Calculated properties

AuZn$_2$Pb [P4/mmm] was studied in DFT-PBEsol (remark: without LO-TO splitting), where its highest phonon wavenumber at q = 0 (without LO–TO splitting) equals 141 cm⁻¹.